First-principles data

compound	symmetry	theory	result
V$_{6}$MoRu	Amm2, orthorhombic	r2SCAN	average Bader volume of V 11.8 Å^3; average Bader volume of Mo 17.4 Å^3; average Bader volume of Ru 19.5 Å^3
Ti$_{2}$CrPd$_{9}$	P4/mmm, tetragonal	r2SCAN	average Bader volume of Ti 9.5 Å^3; average Bader volume of Cr 11.2 Å^3; average Bader volume of Pd 16.4 Å^3